amorphous Si–P–K–O (21.9 at.% Si, 9.1 at.% P, 1.6 at.% K and 67.4 at.% O) by r2SCAN+rVV10 (remark: a learned potential made the glass; the cells have voids; this method failed its lab check; its conductivities tend to be low) -> Allen–Feldman (AF) thermal conductivity at T = 300 K 0.763 W m-1 K-1, thermal diffusivity coefficient at 300 K 0.446 mm²/s
amorphous Si–Al–Zr–O (20.4 at.% Si, 10.5 at.% Al, 4.2 at.% Zr and 64.9 at.% O) by r2SCAN+rVV10 (remark: a learned potential made the glass; this method failed its lab check; its conductivities tend to be low) -> Allen–Feldman (AF) thermal conductivity at T = 300 K 0.808 W m-1 K-1, thermal diffusivity coefficient at 300 K 0.444 mm²/s
amorphous Ta70La30 oxide by r2SCAN+rVV10 (remark: a learned potential made the glass; this method failed its lab check; its conductivities tend to be low) -> Allen–Feldman (AF) thermal conductivity at T = 300 K 0.690 W m-1 K-1, thermal diffusivity coefficient at 300 K 0.308 mm²/s
amorphous Si–La–Ba–K–O (27 at.% Si, 4 at.% La, 2.9 at.% Ba, 2.2 at.% K and 64 at.% O) by r2SCAN+rVV10 (remark: a learned potential made the glass; this method failed its lab check; its conductivities tend to be low) -> Allen–Feldman (AF) thermal conductivity at T = 300 K 0.682 W m-1 K-1, thermal diffusivity coefficient at 300 K 0.381 mm²/s